With DFT (r2SCAN), we obtain for La2ZnO2 (#139) an absorption of a small sphere in water (400 to 700 nm) of 21 μm²/μm³ and an absorption of a small sphere in water (700 to 1350 nm) of 21 μm²/μm³.
With DFT (r2SCAN), we obtain for Li3Tl2 (R-3m) a states at Fermi level with spin-orbit coupling of 0.22 per eV per atom.